Computed values

compound, symmetry, theory, shortest distance from Si to its first shell of neighbours [Å], longest distance from Si to its first shell of neighbours [Å]
CoNiGeSi, Pm, DFT-r2SCAN, 2.241, 2.371
Ni2GeSi, P21/m, DFT-r2SCAN, 2.263, 2.395